DFT-PBEsol gives Mn2Cu5Ni5 [Pmc21] (2 + 2 superlattice) an E$_{form}$ of 0.06 eV atom⁻¹. rVV10 predicts that trigonal PtSe$_{3}$TaTe [P3m1, #156] has a V/N of 24.3 Å³ per atom. DFT-r2SCAN gives Ce2CuAgO2S2 [P-4m2, no. 115] (superlattice with a 1 + 1 repeat) a magnetic moment per atom of 0.25 μB per atom. HSE06+D3 predicts that a two-dimensional (2D) nanosheet of Bi$_{2}$Po$_{3}$ (bilayer, parallel stacking, Po over Po) has a calculated min. direct gap of 0.751 eV and an adhesion energy between the two layers of 0.194 J/m². DFT-PBEsol predicts that rhombohedral Ge$_{2}$Ta$_{3}$Ti$_{3}$ [R32, #155] (periodic 1/1 multilayer) has an electronic density of states near the Fermi level (within about 0.4 eV) of 1.218 states/eV per atom. DFT-r2SCAN predicts that tetragonal NTaW [P4/nmm, #129] has an E$_{form}$ of -0.83 eV atom⁻¹. OFR2 predicts that orthorhombic ordered Zn$_{0.5}$Cd$_{0.5}$As$_{2}$ [P222$_{1}$, #17] (periodic 2/2 multilayer) has an electron band mass of 0.20 m0. AM05 gives HfTiFe4Al2 [P4/mmm] (1 + 1 superlattice) an electronic density of states near the Fermi level (within about 0.4 eV) of 0.964 states/eV per atom, a spin polarization ratio near the Fermi energy of -50.57 % and a highest spin moment of any atom of 0.556 Bohr magnetons. DFT (LDA) gives cubic FeLiNbSn [F-43m, #216] (remark: doubtful: it includes the strain energy of another functional's geometry) an E$_{form}$ of -0.34 eV atom⁻¹. PET-OMat-S+D3(BJ) (machine-learned potential) predicts that monoclinic ordered Hf$_{0.5}$Zr$_{0.5}$O$_{2}$ [P2$_{1}$, #4] (periodic 4/4 multilayer) has a V/N of 11.3 Å³ per atom. DFT-r2SCAN predicts that tetragonal Fe$_{3}$NiPt$_{4}$ [I4/mmm, #139] has a V/N of 13.7 Å³ per atom. DFT (LDA) gives monoclinic NiRhTa$_{2}$ [P2/m, #10] (periodic 4/4 multilayer) (remark: doubtful: it includes the strain energy of another functional's geometry) an E$_{form}$ of -0.29 eV atom⁻¹.